[SevenNet-0 (machine-learned potential)] Cl₅Cs₂OTa (I4mm), neutral vacancy on the oxygen sublattice (V_O), vs. pure elements, 36 atoms/cell: formation energy = 3.80 eV
[r²SCAN+rVV10] AlBNi₃Y (P6/mmm), neutral carbon interstitial (Cᵢ), vs. pure elements, 36 atoms/cell: formation energy = 2.00 eV
[r2SCAN] C₂ClCsN₂Ni (I4/mmm), neutral vacancy on the cesium sublattice (V_Cs), vs. pure elements, 28 atoms/cell: formation energy = 4.64 eV
[r²SCAN+rVV10] Cr₂N₅Zr₃ (C2/m), neutral vacancy on the zirconium sublattice (V_Zr) (site 1 of 2), vs. pure elements, 30 atoms/cell: formation energy = 2.25 eV
[PBEsol] GeHfTi (P4/nmm), neutral vacancy on the germanium sublattice (V_Ge), vs. pure elements, 24 atoms/cell: formation energy = 4.24 eV
[r²SCAN+SOC] Sr2AuZn3 (Fmmm), neutral Zn vacancy (site 1 of 2), 36-atom cell, from the pure elements (remark: doubtful: it includes the strain energy of another functional's geometry): formation energy = 0.71 eV
[vdW-DF2] Hf₂Se₈TiZr (P1), neutral vacancy on the selenium sublattice (V_Se) (site 6 of 8), vs. pure elements, 24 atoms/cell (remark: doubtful: it includes the strain energy of another functional's geometry): formation energy = 2.69 eV
[r2SCAN] HfN₂Ti (P6₃/mmc), neutral hafnium-on-titanium antisite defect (Hf_Ti), vs. pure elements, 32 atoms/cell (remark: doubtful): formation energy = -0.05 eV
[HSE06] In3Al3PSb5 (P3m1), neutral P-on-Al antisite (site 2 of 3), 36-atom cell, from the pure elements (remark: doubtful: it includes the strain energy of another functional's geometry): formation energy = 2.22 eV
[r2SCAN] Ag₂AlCu (P2/m), neutral carbon interstitial (Cᵢ), vs. pure elements, 32 atoms/cell: formation energy = 2.36 eV
[PBEsol] CoCs₃H₆ (Fm3̄m), neutral vacancy on the hydrogen sublattice (V_H), vs. pure elements, 30 atoms/cell: formation energy = 1.22 eV
[mBEEF] Ir₂La₇Te₂ (Imm2), neutral vacancy on the lanthanum sublattice (V_La) (site 1 of 4), vs. pure elements, 33 atoms/cell (remark: doubtful: it includes the strain energy of another functional's geometry): formation energy = 1.34 eV